P42/nmc Hf0.5Zr0.5O2 containing 3.12 cation% Gd, 3.12 cation% Ga and compensating vacancies on 1.56% of O sites, fully relaxed Hf15Zr15GdGaO63 supercell, one special quasi-random structure by DFT-PBEsol (remark: not checked against measurements; the tetragonal cell is distorted, and is tetragonal only on average) → mean high-frequency relative permittivity 5.28
V3B4 (#71), J ⟂ [100] within the (011) surface plane, single crystal, Fuchs-Sondheimer-type diffuse surfaces with p = 0 by r²SCAN + a Boltzmann size-effect model (remark: not checked against measurements; its bulk resistivity comes from a calculation that missed its lab check) → square-wire resistivity at 295 K and 5 nm linewidth 29.9 μΩ·cm, square-wire resistivity at 295 K and 10 nm linewidth 20.0 μΩ·cm, square-wire resistivity at 295 K and 20 nm linewidth 15.1 μΩ·cm
amorphous oxide with a metal composition of In:Ga:Zn = 1:2:1, Ga atom (bonded to 5 O; 3.88 Å from the defect) at interstitial H (charge +1; as a hydroxyl; nearest metals Zn at 2.3 Å, Ga at 2.5 Å, In at 2.7 Å, Zn at 2.8 Å and Ga at 3.0 Å) by LAK on r²SCAN geometries (remark: such values missed their lab check; a learned potential made the glass; includes a lasting rearrangement of the glass) → nuclear quadrupole coupling constant C_Q of ⁷¹Ga 10.7 MHz
one Co atom on defect-free freestanding single-layer 1H-TaS2 by rev-vdW-DF2 (remark: the same calculation in r2SCAN+rVV10 missed its lab check) → binding energy at the most stable site, relative to the free atom (positive = bound) 4.40 eV, saddle-point energy for passing through, measured from the free-atom limit -2.25 eV, ΔE at the most stable site vs. bulk Co 0.77 eV, transition-state energy for passing through the sheet, relative to bulk Co 2.92 eV
diamond cubic Si (Fd-3m), S on Si's site next to interstitial O, charge +1, spin 1/2, about C1 symmetry, nucleus: Si with 4 Si at 2.35 to 2.36 Å, 5.78 Å from the atom with the most spin by r²SCAN on HSE06 geometries → atomic spin population (Voronoi partitioning) 0.019 electrons
bare Cu(111), reaction [C6H6N]* + Hf(MeCp)2Me(OMe) → Me* + [C6H6N]Hf(MeCp)2(OMe) (Hf(MeCp)2Me(OMe) = methoxo(methyl)bis(methylcyclopentadienyl)hafnium) at a full inhibitor layer of aniline (bound by aniline → C6H6N* + ½ H2; 5.4 per nm²), less one molecule per cell,, 1.48 nm² cell, gas at 10 Pa by transition-state theory on rev-vdW-DF2//r²SCAN+rVV10 (remark: not checked against measurements; a higher saddle may lie on the way; a surface atom is drawn up, over an unknown barrier; an inhibitor lifts off the surface, over an unknown barrier; from a constrained structure, not a true saddle; the separated products may be too high; with estimated vibrations) → log10 of the net turnover frequency in s⁻¹ at 150 °C, neglecting competing reactions -15.6, log10 of the net turnover frequency in s⁻¹ at 250 °C, neglecting competing reactions -13.2, log10 of the net turnover frequency in s⁻¹ at 350 °C, neglecting competing reactions -11.6
amorphous oxide with a metal composition of In:Ga:Zn = 4:1:1, O atom (of a hydroxyl; neighbours Zn at 1.99 Å (which has 5 O), Ga at 2.07 Å (5 O), In at 2.24 Å (6 O); H at 1.025 Å; 1.03 Å from the defect) at interstitial H (charge +1; as a hydroxyl; nearest metals Zn at 2.3 Å, In at 2.6 Å, Ga at 2.7 Å, In at 2.7 Å and In at 2.9 Å) by DFT (r2SCAN) (remark: such values missed their lab check; a learned potential made the glass; includes a lasting rearrangement of the glass) → ¹⁷O quadrupolar coupling constant C_Q -2.88 MHz, asymmetry η_Q of the quadrupole coupling tensor 0.74
OH-terminated amorphous SiO2 (4.1 OH/nm²), reaction O-H* + O-SiPh(OMe)2* → (O)2SiPh(OMe)* + MeOH (later ligand exchange; following O-H* + SiPh(OMe)3 → O-SiPh(OMe)2* + MeOH; the grafted Si is bonded to one O of the surface), slab model with a 1.45 nm² lateral cell by HSE06-D3(BJ)//r²SCAN+rVV10 (remark: not checked against measurements; may be largely strain; one patch of a glass that a learned potential made) → reaction energy ΔE_r to the isolated products 1.49 eV, ΔE(ads. products), pre-desorption reaction energy 1.12 eV, desorption energy of the gaseous product 0.36 eV
reaction Rh(Me-amd)(CO)2* + H* → Rh(CO)2* + HMe-amd* on Rh(111), HMe-amd: N,N'-dimethylacetamidine, Me-amd: N,N'-dimethylacetamidinate by r²SCAN+rVV10//rev-vdW-DF2 (remark: this method puts whole depositions too far uphill; the slab's lower magnetic state isn't used) → ΔE_rxn (species adsorbed separately) -0.04 eV
amorphous InGaZnO4, Zn atom (bonded to 4 O; 3.68 Å from the defect) at interstitial H (charge -1; as H on metal; nearest metals Zn at 1.7 Å, Zn at 1.7 Å, Zn at 2.6 Å, Zn at 2.8 Å and Zn at 3.3 Å) by DFT (r2SCAN) (remark: not checked against measurements; a learned potential made the glass; usually not the lowest form at this charge; includes a lasting rearrangement of the glass; without the cell's charged background, about 0.2 eV higher per unit of positive charge; with the core hole its sign may differ) → initial-state Zn 1s core-level binding energy shift relative to the Zn average in the defect-free film -0.19 eV, initial-state Zn 1s core-level binding energy shift relative to the same atom in the defect-free structure 0.14 eV
bare Ru(0001), (cyclopentadienyl)tris(dimethylamido)hafnium adsorbed on a full inhibitor layer of 2,2,6,6-tetramethyl-3,5-heptanedione (enol) (bound by Hthd → C11H19O2* + ½ H2; 1.9 per nm²), 1.57 nm² cell, gas at 10 Pa by transition-state theory on optB88-vdW//r²SCAN+rVV10 (remark: not checked against measurements; with estimated vibrations) → log10 of the equilibrium fractional coverage of the molecular (non-dissociated) precursor state at 250 °C, ignoring its reactions -7.7
gas-phase reaction Si(CH3)3(NHSi(CH3)3) + SiCl(OSiH3)3 → SiCl(CH3)3 + Si(CH3)3(NHSi(OSiH3)3), second reactant: a molecular model of a chloride; surface modeled: silica by ωB97X-D3(BJ) → Si-Cl distance (new bond, first product) 2.08 angstrom, Mayer bond order between the newly bonded Si and Cl atoms in the first product 1.09, Hirshfeld atomic charge of silicon in product 1 0.39 e, Si–N internuclear separation for the new bond in the second-listed product 1.69 angstrom, Mayer bond index for the Si-N bond formed in the second product 1.25, Hirshfeld partial charge on Si at the reaction center of the second product 0.58 e